Computed values

We ran r²SCAN on Ag$_5$AsO$_6$ in C2/m, #12 and found that its O 2p orbital occupancy per atom is 5.0 and its E$_F$-referenced center of mass of the occupied O 2p partial DOS is -3.86 eV.
When Mo$_2$(PO$_4$)(P$_2$O$_7$) in C2, #5 is calculated with r2SCAN+U, the Mo 4d orbital occupancy per atom is 3.9, the band center ε_4d − E$_{VBM}$ of occupied Mo states is -3.58 eV, the P 3p orbital occupancy per atom is 1.1, the band center ε_3p − E$_{VBM}$ of occupied P states is -6.90 eV, the O 2p orbital occupancy per atom is 5.0 and the band center ε_2p − E$_{VBM}$ of occupied O states is -4.64 eV.
When Rb2ZnCoF6 in Fm-3m is calculated with r2SCAN+U, the F 2p orbital occupancy per atom is 5.8 and the band center ε_2p − E$_{VBM}$ of occupied F states is -3.26 eV.
When C$_{14}$H$_{15}$FN$_4$O$_4$ in P$\bar{1}$, #2 is calculated with r2SCAN+rVV10, the N 2p orbital occupancy per atom is 3.6, the band center ε_2p − E$_{VBM}$ of occupied N states is -5.08 eV, the F 2p orbital occupancy per atom is 5.2 and the band center ε_2p − E$_{VBM}$ of occupied F states is -6.02 eV.